Computed values

r2SCAN gives orthorhombic MgZr (space group Pbcm) a formation energy per atom of 0.03 eV atom⁻¹. r2SCAN predicts that cubic TiCu24Al7 (space group Fm-3m) has a formation energy per atom of -0.15 eV atom⁻¹. r²SCAN+U gives monoclinic Li4ScCr3Si4O16 (space group P2) a formation energy per atom of -2.83 eV atom⁻¹. r²SCAN+U predicts that rhombohedral YCu31O48 (space group R3) has a formation energy per atom of -0.57 eV atom⁻¹. r2SCAN predicts that trigonal Sc7Zr11HgB34Bi (space group P3m1) has a formation energy per atom of -0.96 eV atom⁻¹. r2SCAN predicts that hexagonal CsLuO2 (space group P63/mmc) has a formation energy per atom of -2.85 eV atom⁻¹. r²SCAN+rVV10 gives tetragonal lithium borocarbide (space group I4/mcm) a formation energy per atom of -0.12 eV atom⁻¹. r2SCAN predicts that orthorhombic copper aluminium ditelluride (space group Pmc21) has a formation energy per atom of -0.41 eV atom⁻¹. When BaSrTiO4 (phase not stated) is measured, the formation enthalpy is -2276.1 kJ/mol. r2SCAN gives orthorhombic BaSrTiO4 (space group P212121) (nonmagnetic calculation) a formation energy per atom of -3.31 eV atom⁻¹. r2SCAN predicts that rhombohedral TiTaC (space group R-3m) has a formation energy per atom of -0.71 eV atom⁻¹. r2SCAN predicts that monoclinic La6N5F (space group C2/m) has a formation energy per atom of -1.84 eV atom⁻¹. r²SCAN+rVV10 gives In3Te2 (space group P-3m1) a formation energy per atom of -0.31 eV atom⁻¹. r²SCAN+rVV10 gives Li2VF6 (space group Pnma) a formation energy per atom of -3.20 eV atom⁻¹. r²SCAN+rVV10 gives tetragonal Be2GeTe4 (space group I-42m) a formation energy per atom of -0.26 eV atom⁻¹. r2SCAN predicts that tetragonal Mo4SiB4 (space group P-4m2) has a formation energy per atom of -0.41 eV atom⁻¹. r2SCAN gives tetragonal Ba5Lu2Hf2O11F2 (space group I4/mmm) a formation energy per atom of -3.62 eV atom⁻¹. r2SCAN predicts that monoclinic NaLiRh5CuAu4In20 (space group Cm) has a formation energy per atom of -0.34 eV atom⁻¹. r2SCAN predicts that cubic PdSnTe (space group P213) has a formation energy per atom of -0.42 eV atom⁻¹. r2SCAN gives TlNb12WO33 (space group Pmmm) a formation energy per atom of -2.75 eV atom⁻¹. r2SCAN predicts that orthorhombic BaRuO4 (space group Pna21) has a formation energy per atom of -1.81 eV atom⁻¹. r2SCAN gives TiWN2 (space group P63/mmc) a formation energy per atom of -0.97 eV atom⁻¹. r²SCAN+rVV10 gives monoclinic Al2Ge5O13 (space group C2/c) a formation energy per atom of -2.24 eV atom⁻¹. r²SCAN+rVV10 gives monoclinic Tl4HfS4 (space group P21/c) a formation energy per atom of -0.87 eV atom⁻¹. r2SCAN predicts that tetragonal CaRh4As2 (space group P42/mnm) has a formation energy per atom of -0.69 eV atom⁻¹. r2SCAN gives tetragonal Sr3Mg2RuO3 (space group P4/nmm) a formation energy per atom of -1.92 eV atom⁻¹. r2SCAN predicts that Ge11Ir5O32 (space group Pmm2) has a formation energy per atom of -1.50 eV atom⁻¹. r²SCAN+rVV10 gives monoclinic Cd2Al6Te11 (space group C2) a formation energy per atom of -0.53 eV atom⁻¹. r²SCAN+rVV10 gives monoclinic Cs2GaTaSe3S2 (space group C2) a formation energy per atom of -1.23 eV atom⁻¹. r2SCAN predicts that tetragonal thorium orthogermanate (space group I41/a) has a formation energy per atom of -3.01 eV atom⁻¹. r²SCAN+rVV10 gives rhombohedral CsAuTe (space group R-3) a formation energy per atom of -0.67 eV atom⁻¹. MS2 predicts that rhombohedral NaLu6Pt7 (space group R-3) has a formation energy per atom of -1.06 eV atom⁻¹. r2SCAN predicts that cubic Dy2NiSn6 (space group Fm-3m) has a formation energy per atom of -0.22 eV atom⁻¹.